First-principles data

We ran r2SCAN+U on CoTiAs2O6 (I-42d) and found that its energy relative to competing phases is 33 meV atom⁻¹. We ran DFT-r2SCAN on LiFeAs (P-62m) and found that its energy relative to competing phases is 90 meV atom⁻¹ and its total DOS at the Fermi energy is 0.32 per eV per atom. We ran r2SCAN+rVV10 on CsSrTeCl (P4/mmm, no. 123) and found that its energy relative to competing phases is 55 meV atom⁻¹. When BaCaIrH5 (P4/nmm) is calculated with DFT-r2SCAN, the energy relative to competing phases is 29 meV atom⁻¹. When Lu2ZrO4(SeO4) (I-4, no. 82) is calculated with DFT-r2SCAN, the energy relative to competing phases is 19 meV atom⁻¹. We ran DFT-PBE on TaNi2 (I4/mmm) and found that its energy relative to competing phases is -1 meV atom⁻¹. We ran DFT-r2SCAN on Li3Mn2GeAs (P4mm) and found that its energy relative to competing phases is 48 meV atom⁻¹. We ran DFT-r2SCAN on NaMoSi2O6 (C2/c, no. 15) and found that its energy relative to competing phases is 16 meV atom⁻¹. When VO (Amm2, no. 38) is calculated with r2SCAN+U, the energy relative to competing phases is 25 meV atom⁻¹. We ran DFT-r2SCAN on UFeNiSi2 (P4/nmm) and found that its energy relative to competing phases is 5 meV atom⁻¹ and its total DOS at the Fermi energy is 0.65 per eV per atom. We ran r2SCAN+rVV10 on Li2Mo3N2S4 (Cm, no. 8) and found that its energy relative to competing phases is 49 meV atom⁻¹. When V2ReO6 (P4_2/mnm, no. 136) is calculated with DFT-r2SCAN, the energy relative to competing phases is 15 meV atom⁻¹ and the total DOS at the Fermi energy is 0.34 per eV per atom. When Li2FeAlO4 (C222_1, no. 20) is calculated with r2SCAN+U, the energy relative to competing phases is 44 meV atom⁻¹. When DyB3O6 (P1) is calculated with r2SCAN+rVV10, the energy relative to competing phases is 87 meV atom⁻¹. When KH4Cl5 (I41md) is calculated with r2SCAN+rVV10, the energy relative to competing phases is 36 meV atom⁻¹. We ran r2SCAN+U+rVV10 on TlNiCl3 (Pm-3m) and found that its energy relative to competing phases is 34 meV atom⁻¹. When Na2Mn(SO4)F2 (P-1, no. 2) is calculated with DFT-r2SCAN, the energy relative to competing phases is 8 meV atom⁻¹. We ran r2SCAN+U on Co2VO4 (I4_1/amd, no. 141) and found that its energy relative to competing phases is 47 meV atom⁻¹. We ran optB86b-vdW on Li2ErBiTe4 (R-3m, no. 166) and found that its energy relative to competing phases is 3 meV atom⁻¹. When Lu2Mn2O5 (Cmcm, no. 63) is calculated with r2SCAN+U, the energy relative to competing phases is 78 meV atom⁻¹. We ran DFT-PBE on Na5LiO3 (Cm, no. 8) and found that its energy relative to competing phases is 39 meV atom⁻¹. We ran DFT-r2SCAN on Fe3Sb (Pm-3m, no. 221) and found that its energy relative to competing phases is 99 meV atom⁻¹. When Lu3Pt5Al6 (Immm, no. 71) is calculated with DFT-r2SCAN, the energy relative to competing phases is 0 meV atom⁻¹ and the total DOS at the Fermi energy is 0.39 per eV per atom. When La2U2O9 (P-3m1, no. 164) is calculated with DFT-r2SCAN, the energy relative to competing phases is 29 meV atom⁻¹.